Computed values

r2SCAN+rVV10 predicts that the BaZnO2(10-10)/Si(111) interface has a shortest distance across of 1.64 Å.